crystal, space group, system, theory, theoretical Eg [eV]
W3VS6Se2, P3m1, at 2 GPa, DFT (LDA), 0.0
Pd3TeSSe4, "P3m1, trigonal", "+1.5% biaxial strain in the (0001) plane, other dimensions held", r²SCAN+D3(BJ), 0.0
Mn2Ga5, "P4/mbm, tetragonal", +2.4% biaxial strain in the (110) plane, DFT-HSE06, 0.0
ordered CaMg0.5Zn1.5Ag2, "P-4m2, tetragonal", -, DFT-HSE06, 0.0